DFT results

Task: estimate the r²SCAN result for Al₂F₁₂Li₃Na₃ garnet.
Answer: shear modulus 30.4 GPa, Young modulus 76.4 GPa, Poisson's ratio 0.26, density 2.83 g/cm3, bulk modulus (K) 52.9 GPa and universal anisotropic index 0.00
In experiments on it, the density is 2.772 g/cm³ (cryolithionite, garnet type, calculated from X-ray cell).

Task: estimate the r2SCAN+rVV10 result for Au₃Bi₂Ge₂ (C2/m).
Answer: electric field gradient (EFG) V_zz at germanium nuclei -6.33 ×10²¹ V/m², Ge quadrupolar asymmetry parameter η_Q 0.54, magnitude of e²qQ/h at the Ge site 30.0 MHz, highest Ge NQR frequency 4.88 MHz, electric field gradient (EFG) V_zz at bismuth nuclei 18.6 ×10²¹ V/m² and Bi quadrupolar asymmetry parameter η_Q 0.98

Q: What does r2SCAN+rVV10 give for Br₆DyFr₂Na (Fm3̄m) (remark: 4f levels left out)?
A: The convex hull distance ΔE_hull is 0.0 meV/atom, the density is 5.18 g/cm3 and the ΔE_f with SOC is -2.083 eV/atom.

Q: What does r2SCAN+rVV10 give for C16H12FNO3 (P-1)?
A: The carbon 2p occupation number per atom is 2.7, the centroid of the occupied C 2p PDOS (E_VBM = 0) is -5.13 eV, the hydrogen 1s occupation number per atom is 0.6, the centroid of the occupied H 1s PDOS (E_VBM = 0) is -6.11 eV, the oxygen 2p occupation number per atom is 4.6 and the centroid of the occupied O 2p PDOS (E_VBM = 0) is -3.94 eV.

Q: What does r²SCAN give for AlCe₂Ru₂ (Cmce)?
A: The density is 8.26 g/cm3.

Q: What does r²SCAN give for Rb2Na2IrO4 (P21/c)?
A: The stiffness coefficient c44 is 32.7 GPa, the stiffness coefficient c55 is 28.0 GPa, the stiffness coefficient c66 is 23.7 GPa, the stiffness coefficient c15 is 14.4 GPa, the stiffness coefficient c25 is -9.4 GPa and the stiffness coefficient c35 is -1.0 GPa.

Q: What does r2SCAN+U give for Ca₂O₇U₂ (P1̄)?
A: The uranium 6d occupation number per atom is 1.6, the centroid of the occupied U 6d PDOS (E_VBM = 0) is -4.52 eV, the uranium 5f occupation number per atom is 2.6, the centroid of the occupied U 5f PDOS (E_VBM = 0) is -1.91 eV, the oxygen 2p occupation number per atom is 4.8 and the centroid of the occupied O 2p PDOS (E_VBM = 0) is -3.46 eV.

Task: estimate the r²SCAN result for AuDyNi₄ (F4̄3m).
Answer: site-averaged Ni spin moment (incl. induced contributions) 0.34 Bohr magnetons

Q: What does r²SCAN give for F₇Fr₃Y (Cm)?
A: The hole mass along the b-axis is 1.6 mₑ and the effective hole mass along a direction tilted 6° from the normal to the a–b plane is 12 mₑ.

Task: estimate the r²SCAN result for AlFe₃Rh₁₂ (P4/mmm).
Answer: minimum Fe–Rh interatomic distance 2.65 Å, nearest-neighbour Rh–Rh distance 2.67 Å and minimum Rh–Al interatomic distance 2.68 Å

Q: What does r²SCAN give for BiO₃Sr (R3)?
A: The bulk modulus B_0 is 95 GPa.

Task: estimate the r2SCAN+rVV10 result for In₂PmTbTe₄ (P2/m).
Answer: minimum Tb–Te interatomic distance 3.10 Å, minimum Pm–Te interatomic distance 3.15 Å and minimum In–Te interatomic distance 3.35 Å

Q: What does r²SCAN give for Sr3Pd4Al4 (Immm)?
A: The real relative permittivity (n² − k²) at 633 nm is -6.7 and the imaginary part of the relative permittivity at 633 nm is 13.

Q: What does r2SCAN+rVV10 give for Br₆CaCsEr (P312)?
A: The valence-band separation E_v1 − E_v2 is 0.00 eV.

Task: estimate the r2SCAN+U result for Ac₃CoCu₂O₉ (P3̄m1).
Answer: average Bader volume of Cu 7.3 Å^3, average Bader volume of Co 7.0 Å^3, average Bader volume of Ac 19.4 Å^3 and average Bader volume of O 11.1 Å^3

Task: estimate the r2SCAN+rVV10 shifted to the HSE06 gap result for F₄GeMg (C2).
Answer: refractive index n (λ → ∞) 1.57, ε_∞ 2.46, refractive index n (λ = 589 nm) 1.59, zero-frequency electronic birefringence Δn(0) 0.064, birefringence (λ = 589 nm) 0.077 and Abbe no. 36

Task: estimate the r²SCAN result for Ga₂Pd₆Sc (C2/m).
Answer: formation energy -0.67 eV/atom

Q: What does r²SCAN give for Ga₂NiV (P4/mmm)?
A: The formation energy is -0.29 eV/atom.

Task: estimate the r²SCAN result for the 99Ru Mössbauer spectrum of AsPoRu (P2₁/c).
Answer: Ru isomer shift relative to Ru metal -0.51 mm/s, quadrupole coupling eQV_zz at the Ru site 0.32 mm/s, electric field gradient (EFG) V_zz at ruthenium nuclei 4.19 ×10²¹ V/m² and Ru quadrupolar asymmetry parameter η_Q 0.79

Q: What does r²SCAN give for Cd₂Mg₆Pd (P6̄2m)?
A: The unscreened intraband plasma energy is 6.01 eV, the minimum Drude plasma frequency over polarization directions is 5.66 eV, the lowest-energy plasmon is 9.75 eV, the plasmonic figure of merit −ε′/ε″ at 633 nm is 1.1, the solar absorptivity of the opaque material is 19 % and the daylight transmission at 10 nm thickness is 18 %.

Task: estimate the r2SCAN+U result for B₂CrGaO₆ (R3̄).
Answer: local magnetic moment on Cr 2.48 Bohr magnetons

Q: What does r2SCAN+U give for O₂₄P₆Ta₃Ti (P1)?
A: The shear modulus is 36.4 GPa, the Young modulus is 93.7 GPa, the Poisson's ratio is 0.29, the density is 3.98 g/cm3, the bulk modulus (K) is 67.7 GPa and the universal anisotropic index is 1.6.

Q: What does r2SCAN+U give for InMo₂O₈Y (P3̄m1)?
A: The molybdenum 4d occupation number per atom is 3.4, the centroid of the occupied Mo 4d PDOS (E_VBM = 0) is -4.38 eV, the oxygen 2p occupation number per atom is 4.8 and the centroid of the occupied O 2p PDOS (E_VBM = 0) is -2.72 eV.

Task: estimate the r2SCAN+U+rVV10 result for Br₆KLiMn (P312).
Answer: average Bader charge of K 0.86 e, average Bader charge of Li 0.90 e, average Bader charge of Mn 1.46 e and average Bader charge of Br -0.54 e

Task: estimate the r²SCAN result for Y3Ni2Zn4 (C2/m).
Answer: minimum Ni–Zn interatomic distance 2.45 Å, minimum Y–Ni interatomic distance 2.94 Å and minimum Y–Zn interatomic distance 2.94 Å

Q: What does r²SCAN give for P₄Sc₈Se₃ (C2/m)?
A: The wavelength at the reflectance minimum is 570 nm and the reflectance R(λ_dip) is 26 %.

Task: estimate the r²SCAN result for InPt₉Sc₂ (P4/mmm).
Answer: unscreened intraband plasma energy 4.24 eV, minimum Drude plasma frequency over polarization directions 3.87 eV, lowest-energy plasmon 23.90 eV, solar absorptivity of the opaque material 40 %, daylight transmission at 10 nm thickness 11 % and spectral width of the indefinite-permittivity range 0.00 eV

Task: estimate the r²SCAN result for VMo2B4 (Immm).
Answer: unscreened intraband plasma energy 5.10 eV, minimum Drude plasma frequency over polarization directions 4.72 eV, plasmonic figure of merit −ε′/ε″ at 633 nm 0.48, solar absorptivity of the opaque material 35 %, daylight transmission at 10 nm thickness 27 % and spectral width of the indefinite-permittivity range 0.00 eV

Task: estimate the r²SCAN result for RuV₃ (Immm).
Answer: average Bader volume of V 11.2 Å^3 and average Bader volume of Ru 19.0 Å^3

Q: What does r²SCAN give for CGa₆Zr₁₀ (P3̄1m)?
A: The average Bader volume of Zr is 16.5 Å^3, the average Bader volume of Ga is 24.4 Å^3 and the average Bader volume of C is 15.2 Å^3.

Q: What does r2SCAN+rVV10 give for Ce₂K₃ScSe₆ (C2/m)?
A: The conduction-band density-of-states effective mass is 1.8 mₑ, the 300 K effective density of conduction-band states N_C is 5.9e+19 per cm³, the CB1–CB2 separation within the CBM spin channel is 0.09 eV, the hole DOS effective mass is 33 mₑ, the effective density of states in the valence band at room temperature is 4.8e+21 per cm³ and the splitting between the top valence band and the next same-spin band is 1.49 eV.

Task: estimate the r2SCAN+rVV10 result for GdKSeTe (R3m).
Answer: conduction-band density-of-states effective mass 1.2 mₑ, 300 K effective density of conduction-band states N_C 3.2e+19 per cm³, CB1–CB2 separation within the CBM spin channel 0.21 eV, effective mass of a hole (m*_h) 0.71 mₑ, hole DOS effective mass 1.3 mₑ and effective density of states in the valence band at room temperature 3.8e+19 per cm³